DFT results

| Crystal | System | Functional | Remark | Absolute Γ-point VBM position (referenced to the vacuum above) [eV] | VBM weight on layer 1 from the bottom [%] | VBM weight on layer 2 from the bottom [%] | VBM weight on layer 3 from the bottom [%] | VBM weight on layer 4 from the bottom [%] | VBM weight on layer 5 from the bottom [%] |
|---|---|---|---|---|---|---|---|---|---|
| 5-layer stack of WS2 in AbA BcB CaC BcB CaC stacking | sites lettered from the bottom, anions in capitals | rev-vdW-DF2 with spin-orbit coupling | not checked against measurements | -5.385 | 3 | 22 | 42 | 27 | 6 |